{"formula": "bare W(110) substrate", "case": "ordered monolayer of the phosphonic acid C11H26NO3P (R-PO(OH)2 → RPO3H* + ½ H2, R = 11-aminoundecyl), surface density 3.54 molecules per nm², 1 in each cell", "xc": "BEEF-vdW on rev-vdW-DF2 geometries", "remark": "not checked against measurements", "per-molecule reaction energy ΔE_r (from the uncoated surface and gaseous reactant, ΔE_r < 0 favorable) [eV]": -2.99, "work function of the surface without the monolayer [eV]": 5.05}
{"formula": "vapor-phase Cr(C6H6)(CO)2 splitting into neutral Cr(CO)2 and C6H6 fragments", "xc": "ωB97M-V//ωB97X-D3(BJ)", "remark": "not checked against measurements; a ground state's spin is unsure; spin-contaminated", "bond strength (BDE, 0 K) [eV]": 2.08}
{"formula": "5-atom Pd cluster on β-Si3N4(10-10) with 4.5 NH2 and 4.5 NH per nm²", "case": "lowest-energy structure found, unreacted with the surface", "xc": "r²SCAN+rVV10", "remark": "this method missed its lab check", "mean adsorption energy per atom relative to free atoms (positive = exothermic) [eV]": 2.80, "E_frag (3 + 2 atoms, fragments adsorbed) [eV]": 2.51}
{"formula": "monoclinic HfO2", "sg": "P21/c", "case": "Ba on Hf's site next to W on Hf's site, charge -2, spin 1, about C1 symmetry, nucleus: Hf with 7 O at 2.05 to 2.25 Å, 3.46 Å from the atom with the most spin", "xc": "r²SCAN on HSE06 geometries", "net spin within the atom's Voronoi cell [electrons]": 0.005}
{"formula": "Si-H cleavage by OH⁻(aq) in SiH2(OH)-H", "case": "with 3 extra explicit water molecules and 1 M etchant, via an associative route", "xc": "LC-ωPBE-D3(BJ)/SMD//B3LYP-D4", "remark": "this method missed its lab check", "free energy of the pre-reaction complex with respect to the isolated reactants at 25 °C [kJ/mol]": -6.2, "Gibbs free energy of the first transition state (Si-O bond formation and H transfer) relative to the separated reactants at 25 °C [kJ/mol]": 49.0, "G(first intermediate, adduct) − G(separated reactants) at 25 °C [kJ/mol]": 18.4, "ΔG of TS2 vs. separated reactants (Si–H cleavage, 25 °C) [kJ/mol]": 51.6, "Gibbs free energy of the second intermediate (bond cleaved, new group on the central atom) relative to the separated reactants at 25 °C [kJ/mol]": 23.1, "free energy of the third activated complex (H transfer) relative to the sum of the individual reactant free energies at 25 °C [kJ/mol]": 24.4}
{"formula": "O-adlayer-covered stepped Ru(10-15)", "case": "14.8 oxygen atoms per square nanometer", "xc": "rev-vdW-DF2", "remark": "this method missed its lab check on pure metals", "integral adsorption energy per O atom relative to gaseous H2O − H2, negative if exothermic [eV]": 0.07}
{"formula": "the first transition state in the aqueous cleavage of the Ge-Ge bond of Ge(OH)3-GeH3 (a cluster model of germanium) by OH⁻ with N(CH3)4⁺", "case": "3 further explicit waters, etchant at 1 mol/L, its parts already together, associative path; at this point: Ge-O forms", "xc": "ωB97M-V/SMD//B3LYP-D4", "Wiberg bond order between the central Ge and the leaving Ge": 0.90, "IAO atomic charge at the Ge centre [e]": 1.33, "leaving-germanium IAO charge [e]": 0.24, "Wiberg index for the partially formed Ge-O bond": 0.16}
{"formula": "the gas-phase dissociative electron attachment e⁻ + FeI2(CO)2 → FeI(CO)2⁻ + I", "xc": "CCSD(T)//ωB97X-D3(BJ)", "remark": "not checked against measurements; a large triples correction; a ground state's spin is unsure", "thermochemical threshold at 0 K [eV]": -0.20}
{"formula": "interstitial carbon near the interface of nitridated SiO2 on 4H-polytype SiC(11-20)", "case": "interface 2, depth 0.9 Å (a-SiO2), coordinated by 1 N at charge +2 and by 1 H, 1 O, 2 Si at charge -2", "xc": "TASK", "remark": "one site in one model; the defect moves or rebonds away from this site; the same calculation in HSE06 missed its lab check", "ε(0/-1) − E_VBM, 4H-SiC [eV]": 2.38}
{"formula": "Ge(111), with one H on each top Ge atom", "case": "band of the bend of GeH bonded to three Ge (8 modes per cell) at the reacting site after the step Ge-H* + SiMe3(NMe2) → Ge-SiMe3* + HNMe2, 1.2 nm² cell", "xc": "DFT-PBEsol", "remark": "not checked against measurements; the product may have lower forms", "integrated IR absorption intensity per cell, polarised along the surface normal [km/mol]": 0.5}
{"formula": "a-InGaO (In:Ga = 1:5)", "case": "Ga atom (neighbours O at 1.81, 1.81, 1.82 and 1.96 Å; nearest metal Ga at 3.10 Å; 3.5 Å from the defect) at an O vacancy with one H 3.0 Å away (charge 0; as H on metal; the missing O was bonded to 3 Ga; the metals nearest to the vacant site are Ga at 1.6 Å, Ga at 1.8 Å, Ga at 2.2 Å, Ga at 3.5 Å and Ga at 3.5 Å)", "xc": "LAK on r²SCAN geometries", "remark": "not checked against measurements; a learned potential made the glass; the isotropic part lacks core polarization; this form is never the stable one in HSE06", "⁶⁹Ga isotropic HFC constant [MHz]": 51.6, "principal hyperfine parameter A_ii(⁶⁹Ga), smallest by absolute value [MHz]": 47.3, "⁶⁹Ga hyperfine principal value (intermediate in magnitude) [MHz]": 47.6, "⁶⁹Ga hyperfine principal value (largest in magnitude) [MHz]": 60.1}
{"formula": "α-cristobalite SiO2(101) with 4.9 single silanols per nm²", "case": "band of the rock of CH3 bonded to C (mixed with the rock of CH2 bonded to C and N; the highest in wavenumber of 3 such; one mode per cell) at the reacting site after the step O-H* + SiMe3(NEt2) → O-SiMe2(NEt2)* + CH4, 1.6 nm² cell", "xc": "r²SCAN+rVV10", "remark": "not checked against measurements; the product may have lower forms", "integrated IR absorption intensity per cell, polarised along the surface normal [km/mol]": 0.6}
{"formula": "bare TiN(100) surface with no adsorbates", "case": "band of the Mo-Cl stretch of Cl bonded to Mo and Ti (mixed with the motion of the slab's own bonds; 2 modes per cell) at the reacting site after the step MoO2Cl2 → MoO2Cl* + Cl*, cell area 1.2 nm²", "xc": "r²SCAN+rVV10", "remark": "such values missed their lab check in r2SCAN+rVV10; the product may have lower forms; less sure, as it couples to atoms that were held", "lowest harmonic frequency in the band [cm-1]": 325, "highest harmonic frequency in the band [cm-1]": 356}
{"formula": "short-circuited W(110)/Hf0.5Zr0.5O2(001)/W(110) capacitor with a polar Pca2_1 film", "case": "8 cation monolayers, chemically ordered alloy, epitaxially strained bcc W, ideal abrupt monodomain, nonpolar reference cubic fluorite, Pt substituted for the electrode metal in the plane next to the film at the top interface, P pointing toward the bottom, away from the top interface", "xc": "PBEsol on r²SCAN+rVV10 geometries", "remark": "not checked against measurements; an electrode reconstructed", "out-of-plane internal field E_int in the film (positive if parallel to the polarization) [MV/cm]": -1.1}
{"formula": "palladium silicide (Pd2Si)", "sg": "P-62m, no. 189", "case": "vacancy-mediated Be diffusion, Pd-site substitutional–vacancy pair, vacancy also on the Pd site", "xc": "DFT-r2SCAN", "q_Bader(Be) at the transition state [e]": 1.53, "Be magnetic moment at the saddle point [μ_B]": 0, "relaxation volume ΔV_rel at the transition state [Å³]": -2.6, "shortest Be–Pd separation in the transition-state geometry [Å]": 2.29, "shortest Be–Si separation in the transition-state geometry [Å]": 2.44}
{"formula": "zinc-blende Si0.5Ge0.5", "case": "O(i)-Sb(Si) associate, ordered alloy, q = -1", "xc": "DFT-r2SCAN", "remark": "such values missed their lab check; one k-point can split like atoms by about 0.3 eV", "initial-state Ge 2p core-level shift ΔE_B with respect to the perfect crystal for the atom at 5.5 Å from the defect centre [eV]": -0.33, "initial-state Si 2p core-level shift ΔE_B with respect to the perfect crystal for the atom at 5.7 Å from the defect centre [eV]": -0.32}